DFT results

orthorhombic BaLaPd6Au4 in Immm, orthorhombic
functional: PBEsol
D(E) averaged from about 0.4 eV below to about 0.4 eV above EF: 0.489 states/eV per atom
GH: 52.62 GPa
aggregate Young's modulus Y (VRH): 139.0 GPa
isotropic Poisson ratio (VRH): 0.321
longitudinal sound velocity vl (polycrystalline): 4.050 km s⁻¹
polycrystalline shear wave velocity: 2.079 km s⁻¹

orthorhombic Al6P5As in C222, orthorhombic
functional: M11-L
computed VBM–CBM gap: 2.4 eV

rhombohedral ZnIn2TiO6 in R3, rhombohedral
functional: r2SCANh
computed VBM–CBM gap: 3.8 eV

rhombohedral In2Ga2S3Se in R3m, rhombohedral
functional: r2SCAN0
computed direct gap Eg,dir: 2.571 eV

Ti2W2CN3 in Pmm2
functional: PBEsol
ΔEf: -0.8 eV atom⁻¹

monoclinic AuGeTe4 in C2/m, monoclinic, -2.4% biaxial strain in the (010) plane
functional: HSE06
computed VBM–CBM gap: 0.0 eV

orthorhombic InAl2As3 in Pmn2_1, orthorhombic
functional: r2SCAN+D3(BJ)
direction-averaged hole mass mh (harmonic mean): 0.362 m0

monoclinic Ca2HfZrAs4 in P2/m, monoclinic
functional: r2SCAN
ΔEf: -1.4 eV atom⁻¹

rhombohedral In2Al3As3P2 in R3m, rhombohedral
functional: HISS+SOC
computed VBM–CBM gap: 2.3 eV

tetragonal RbMgBi in P4/nmm, tetragonal, -2.25% biaxial strain in the (110) plane
functional: LDA
mean atomic volume: 32 Å^3/atom

trigonal Zn3Zr2TiN6 in P31m, trigonal
functional: PET-OMat-S+D3(BJ) (machine-learned potential)
mean atomic volume: 12 Å^3/atom

orthorhombic O in Cmcm, orthorhombic
functional: PBE0
computed direct gap Eg,dir: 2.728 eV